DFT results

## nisbite (nickel diantimonide), r2SCAN-relaxed structure, c < a < b
r²SCAN with spin–orbit coupling + Boltzmann transport with a constant mean free path results
remark: the same calculation in r2SCAN missed its lab check; the mean Hall coefficient's sign depends on the scattering that is assumed
ordinary weak-field Hall coefficient at 295 K (negative if electron-like) (field along a): -1.45 ×10⁻¹⁰ m³/C
ordinary weak-field Hall coefficient at 295 K (negative if electron-like) (field along b): 0.247 ×10⁻¹⁰ m³/C
ordinary weak-field Hall coefficient at 295 K (negative if electron-like) (field along c): -2.31 ×10⁻¹⁰ m³/C
ordinary weak-field Hall coefficient at 295 K (negative if electron-like) (averaged over directions): -1.17 ×10⁻¹⁰ m³/C

## zincblende Si<sub>0.5</sub>Ge<sub>0.5</sub> in F-43m, no. 216, O<sub>i</sub>, ordered alloy, charge state 0, Cs symmetry
PBEsol at r²SCAN's lattice results
bond length O-Si (at the defect, 64-site cell, one k-point): 1.624 Å

## baddeleyite-type hafnium oxide, Mo<sub>Hf</sub>, net magnetization 0 μB (q = +2), 1 μB (q = +1)
r2SCAN results
remark: such barriers missed their lab check, and real ones can be far lower
Marcus capture barrier (electron capture at charge +2): 1.62 eV

## Sc<sub>5</sub>Cl<sub>8</sub> (pentascandium octachloride) in C2/m, no. 12
rev-vdW-DF2 results
remark: not checked against measurements; has imaginary modes; open d shells are described poorly without a U
harmonic enthalpy of formation at 298 K (from solid Sc and Cl2 gas at 1 bar): -1.950 eV/atom